Compound, Case, Theory, Remark, Mean Br-Rh ICOHP (added Br bonded to 4 Rh) [eV], Mean Br-Rh bond order ICOBI (added Br bonded to 4 Rh)
"Br adsorbed on clean Rh(100), coverage 10.5 nm⁻²", 1.15 nm² cell, r2SCAN+rVV10, "a rebuilt layer, which a real surface needn't reach; from a provisional projection; its electronic state is in doubt; r2SCAN+rVV10's magnetism here may be an artefact", -1.53, 0.23